Simulation summary

compound; symmetry; functional; result; experiment
CsMgBr3; P63/mmc; r2SCAN+rVV10; "density 4.14 g/cm³; energy above competing phases -39 meV/atom; cohesive energy 3.32 eV/atom"; -
LiPb2NiO6; P1; r2SCAN; "density 8.28 g/cm³; energy above competing phases 41 meV/atom; cohesive energy 4.07 eV/atom; states at Fermi level 0.01 per eV per atom"; -
Ag8Hg4FeGe3O16; C2; r2SCAN; "density 7.74 g/cm³; energy above competing phases 80 meV/atom; cohesive energy 3.44 eV/atom"; -
MgNbN2; P63/mmc; r2SCAN; "density 5.82 g/cm³; energy above competing phases 60 meV/atom; cohesive energy 5.68 eV/atom; states at Fermi level 0.33 per eV per atom"; -
RuSi2; Cmce; r2SCAN; "density 6.25 g/cm³; energy above competing phases -47 meV/atom; cohesive energy 5.78 eV/atom"; -
Cd2AuAlS4; I-42m; r2SCAN; "density 5.21 g/cm³; energy above competing phases 69 meV/atom; cohesive energy 3.38 eV/atom"; -
tiemannite (HgSe); -; r2SCAN+rVV10; "density 8.00 g/cm³; energy above competing phases 24 meV/atom; cohesive energy 1.93 eV/atom; states at Fermi level 0.01 per eV per atom"; density = 8.2 g/cm³ (tiemannite), cohesive energy = 344 kJ/mol (heats of formation)
fcc Zn; -; r2SCAN+rVV10; "density 7.71 g/cm³; cohesive energy 1.65 eV/atom; states at Fermi level 0.287 per eV per atom"; "Zn (P63/mmc): cohesive energy = 130.7 kJ/mol (enthalpy of atomisation); Zn (hexagonal close-packed, P63/mmc): density = 7.14 g/cm³"
Pr3AsS5Cl2; Cc; r2SCAN+rVV10; "density 4.54 g/cm³; energy above competing phases -19 meV/atom"; -
SrLa2Cu6; P6/mmm; r2SCAN; "density 6.54 g/cm³; energy above competing phases 28 meV/atom; cohesive energy 3.80 eV/atom; states at Fermi level 0.61 per eV per atom"; -
Tb2Sn2O7; Fd-3m; r2SCAN; "density 7.84 g/cm³; energy above competing phases -82 meV/atom"; -
Y4SiN3; P63/mmc; r2SCAN; "density 5.27 g/cm³; energy above competing phases 115 meV/atom; cohesive energy 6.02 eV/atom; states at Fermi level 0.14 per eV per atom"; -
MnCo5Ga2; I4/mmm; r2SCAN; "density 8.74 g/cm³; energy above competing phases 28 meV/atom; cohesive energy 4.21 eV/atom; states at Fermi level 0.27 per eV per atom"; -
antifluorite Ca2Ge; -; r2SCAN; "density 2.75 g/cm³; energy above competing phases -75 meV/atom; cohesive energy 3.41 eV/atom"; -
Cd3O2S; Cc; r2SCAN; "density 5.91 g/cm³; energy above competing phases 88 meV/atom; cohesive energy 2.99 eV/atom"; -
CuGeAsS; R3m; r2SCAN; "density 5.04 g/cm³; energy above competing phases -18 meV/atom; cohesive energy 3.66 eV/atom"; -